HfCO4 (P-1)
functional: r2SCAN+rVV10
volume per atom: 12.2 Å^3/atom

cubic antiperovskite Mg3PN
functional: r2SCAN
volume per atom: 14.3 Å^3/atom

iron monosilicide (P21/c)
functional: r2SCAN
volume per atom: 10.9 Å^3/atom

Hf3AlN (Cmcm)
functional: SCAN
volume per atom: 16.4 Å^3/atom

Zn3ZrS5 (P63/mmc)
functional: r2SCAN+rVV10
volume per atom: 21.2 Å^3/atom

Ti3OsIr (P4/mmm), NM calculation
functional: r2SCAN
volume per atom: 15.0 Å^3/atom

BiFeInTe4 (Pc)
functional: r2SCAN+rVV10
volume per atom: 32.3 Å^3/atom

Ge2TeS6 (C2)
functional: r2SCAN+rVV10
volume per atom: 24.9 Å^3/atom

Ba3Zn2Sc2As2O5 (I4/mmm)
functional: r2SCAN
volume per atom: 17.8 Å^3/atom

CuNiHfO4 (Pc)
functional: r2SCAN+U
volume per atom: 10.8 Å^3/atom

LiIn2Si2N5 (Cmc21)
functional: r2SCAN
volume per atom: 11.9 Å^3/atom

ZnGaPO (Pca21)
functional: r2SCAN+rVV10
volume per atom: 15.5 Å^3/atom